DFT results

PET-OMat-S+D3(BJ) (machine-learned potential) run on AlB2PAs2 (100) surface [Imm2], t_film = 7.0 Å finished: specific surface energy = 1.32 J m-2
PBEsol run on Al3Cu [R-3m] finished: N(E) within ~0.4 eV of E_F = 0.386 states/eV per atom
PBEsol run on BaV2CoO8 [P-3], (10-10) surface, 4.5 Å film finished: maximum local spin moment = 0.723 μ_B
HSE06 run on Ba2Zn2SiSn [P-6m2], substitutional europium on the barium site, on 1 of 8 sublattice sites finished: N(E) within ~0.4 eV of E_F = 0.249 states/eV per atom, near-E_F spin polarization = 7.52 %, total spin magnetic moment of the cell = 7.074 μ_B, maximum local spin moment = 7.000 μ_B
HSE06 run on Fe6MgGe4, (0001) film, approximately 13 Å thick, indexed in the ordered unit cell, with Si on the outermost Ge sites (remark: doubtful) finished: work function Φ = 4.99 eV
MACE-MPA-0 (machine-learned potential) run on Mn3FeB2C2 [Pm] (remark: doubtful: it relaxed to a cell whose proportions differ from the given one's by over 8%) finished: mean atomic volume = 7.4 A^3/atom
PET-OMat-S (machine-learned potential) run on Ca6SbP5 [P31m] finished: polycrystalline transverse sound velocity = 3.044 km/s, θ_D from the mean sound velocity = 341.7 K
PBEsol+U+SOC run on PdGdSb, (10-10) film, ~8 Å thick, outermost Pd replaced by Pt finished: theoretical bandgap = 0.00 eV